Simulation summary

Q: What does ωB97M-V//ωB97X-D3(BJ) give for the gas-phase dissociation SiH2(OMe2)⁻ (in loosely held pieces) → SiH2⁻ + Me2O (remark: not checked against measurements)?
A: The dissociation energy at 0 K is 0.22 eV.

Q: What does ωB97M-V//ωB97X-D3(BJ) give for Ir(OH)3⁺ → Ir(OH)2⁺ + OH (gas phase) (remark: not checked against measurements; includes a large, rough spin-orbit shift)?
A: The dissociation energy at 0 K is 3.08 eV.

Task: estimate the ωB97M-V//ωB97X-D3(BJ) result for the gas-phase dissociation AlMe2(SiMe3)⁺ → AlMe2⁺ + SiMe3 (remark: not checked against measurements).
Answer: dissociation energy at 0 K 1.52 eV

Task: estimate the ωB97M-V//ωB97X-D3(BJ) result for the gas-phase dissociation GeMeI⁻ → GeI + CH3⁻ (remark: not checked against measurements).
Answer: dissociation energy at 0 K 3.84 eV

Task: estimate the ωB97M-V//ωB97X-D3(BJ) result for the gas-phase dissociation Ni(dmamp)⁻ → Ni + dmamp⁻ (dmamp: 1-dimethylamino-2-methyl-2-propoxo) (remark: not checked against measurements; the double hybrid and the other functionals disagree; a ground state's spin is unsure).
Answer: dissociation energy at 0 K 2.06 eV

Q: What does ωB97M-V//ωB97X-D3(BJ) give for OsH3⁺ → OsH2⁺ + H (gas phase) (remark: not checked against measurements)?
A: The dissociation energy at 0 K is 2.86 eV.

Task: estimate the ωB97M-V//ωB97X-D3(BJ) result for the neutral loss of SI2 from rearranged gaseous SOI2⁺ yielding O⁺ (remark: not checked against measurements).
Answer: dissociation energy at 0 K 8.22 eV

Task: estimate the ωB97M-V//ωB97X-D3(BJ) result for the gas-phase dissociation AlMe2(NHtBu)⁺ → AlMe2 + NHtBu⁺ (rearranged) (remark: not checked against measurements).
Answer: dissociation energy at 0 K 1.44 eV

Task: estimate the ωB97M-V//ωB97X-D3(BJ) result for the gas-phase dissociation HfCpCl2⁻ → HfCl2⁻ + Cp (remark: not checked against measurements; a ground state's spin is unsure).
Answer: dissociation energy at 0 K 4.01 eV

Task: estimate the ωB97M-V//ωB97X-D3(BJ) result for the gas-phase dissociation Mo(PhEt)(CO)3⁻ → Mo(PhEt)(CO)2⁻ + CO (PhEt: ethylbenzene) (remark: not checked against measurements).
Answer: dissociation energy at 0 K 1.27 eV

Task: estimate the ωB97M-V//ωB97X-D3(BJ) result for the gas-phase dissociation SH(OiPr)⁺ → SH⁺ + OiPr (remark: not checked against measurements; the ion is at best metastable).
Answer: dissociation energy at 0 K 4.51 eV

Q: What does ωB97M-V//ωB97X-D3(BJ) give for the gas-phase dissociation AsEt2⁺ → AsEt + C2H5⁺ (remark: not checked against measurements)?
A: The dissociation energy at 0 K is 3.08 eV.